Calculated properties

Within optB88-vdW on rev-vdW-DF2 geometries, an ordered monolayer of the aminosilane C10H12F5NSi (O-H* + R-SiMe2(NMe2) → O-SiMe2R* + HNMe2, R = pentafluorophenyl) on 4H-SiC(0001):OH, with a 1:1 ratio of OH to top-layer Si atoms (Γ = 3.05 molecules nm⁻², 2/cell) (remark: not checked against measurements; on the hexagonally stacked one of this polytype's two terraces) is found to have a reaction energy per molecule (from the uncoated surface and the gas, negative if favourable) of 0.11 eV.